DFT results

| formula | symmetry | system | theory | result |
|---|---|---|---|---|
| B3As2Sb | Imm2 | -1.2% biaxial strain in the (010) plane | r2SCANh | computed band gap 1.3 eV |
| BaZnGa2Al | I-4m2 | +2% strain applied along the [001] axis | HSE06 | volume 23 Å³ per atom |
| LiNbIrIn | F-43m | - | PBEsol | volume 16 Å³ per atom |
| Li2Ga2Se3Te | C2 | - | PET-OMat-S (machine-learned potential) | volume 26 Å³ per atom |
| TaReS3Se | P3m1 | - | rVV10 | volume 20 Å³ per atom |
| Li4Se3S | P3m1 | +1.8% shear deformation between [0001] and [11-20] | PBEsol | lowest optical phonon at the zone centre (negative if imaginary) 17.56 cm⁻¹ |
| SrCr2C2 | I4/mmm | +1% biaxial strain in the (001) plane | HSE06 | net magnetic moment 1.0 μB per atom |
| ZnCd5S4Te2 | P1 | - | PBEsol | volume 26 Å³ per atom |
| La2TaNb3Ru4 | C222 | - | BLYP | density of states within about 0.2 eV of the Fermi level 0.819 states/eV per atom |
| CdAlGaSe2Te2 | C2 | - | r2SCAN | lowest optical phonon at the zone centre (negative if imaginary) 53.50 cm⁻¹; mean electronic relative permittivity 6.877; long-wavelength refractive index (mean over directions) 2.623 |
| TaNiSi4 | R-3m | - | PET-OMAD-S (machine-learned potential) | shear modulus (Hill average) 62.26 GPa; Young's modulus (Hill average) 164.6 GPa; elastic constant C11 209.0 GPa; elastic constant C12 124.1 GPa; elastic constant C13 110.9 GPa; elastic constant C33 284.6 GPa |
| MgCd2ZnS4 | Pm | - | RS-DDH | computed band gap 3.2 eV |
| ScZr3Ga2 | P-4m2 | - | MACE-MPA-0 (machine-learned potential) | formation energy -0.4 eV per atom |
| TlNaCdSnS4 | I-4 | - | PBEsol | formation energy -0.6 eV per atom |
| BaBS3 | P1 | - | SevenNet-0 (machine-learned potential) | lowest optical phonon at the zone centre (negative if imaginary) 34.90 cm⁻¹ |
| SrMgCu2Si2 | P-3m1 | cell parameters taken from SrMgPt2Si2 | r2SCAN | resistivity at 300 K 22 μΩ cm |